Calculated properties

crystal, symmetry, theory, result
monoclinic CdAg2SiTe2Se2, "C2, monoclinic", DFT-r2SCAN, powder d 72.4 pm/V; largest d with pump and harmonic polarised alike 128 pm/V; Miller ratio 0.191 pm/V
γ-TeO2, P212121, DFT-r2SCAN, powder d 0.57 pm/V; largest d with pump and harmonic polarised alike 0.78 pm/V; Miller ratio 0.013 pm/V
cubic Cs3N4H12F3, "I-43d, cubic", DFT-r2SCAN, powder d 0.31 pm/V; largest d with pump and harmonic polarised alike 0.42 pm/V; refractive index 1.528; Miller ratio 0.129 pm/V
monoclinic ZnCd2Te3, "Cc, monoclinic", DFT-r2SCAN, powder d 54.1 pm/V; largest d with pump and harmonic polarised alike 74.4 pm/V; Miller ratio 0.184 pm/V
tetragonal BiGaPt2Zr2, "I-42d, tetragonal", DFT-r2SCAN, powder d 137 pm/V; largest d with pump and harmonic polarised alike 188 pm/V; Miller ratio 0.029 pm/V
rhombohedral AlBiO3, -, DFT-r2SCAN, powder d 9.97 pm/V; largest d with pump and harmonic polarised alike 14.1 pm/V; Miller ratio 0.115 pm/V
Cs2TeO3, P321, DFT-r2SCAN, powder d 1.12 pm/V; largest d with pump and harmonic polarised alike 1.63 pm/V; Miller ratio 0.169 pm/V
monoclinic C8H6CdClN3O3S, "P21, monoclinic", DFT-r2SCAN, powder d 0.33 pm/V; largest d with pump and harmonic polarised alike 0.56 pm/V; Miller ratio 0.046 pm/V